Simulation summary

formula, symmetry, theory, result
Rb₃ScF₆, Fm3̄m, PBE0, V/N 20.3 Å³/atom
Cr₄ZnSiB₄, Cmmm, r2SCAN, largest atomic magnetic moment 0.51 μB; magnetisation μ0M 0.27 T; magnitude of the spin polarization at the Fermi level 45 %; energy advantage of parallel spin alignment over the best alternative arrangement 4 meV per magnetic atom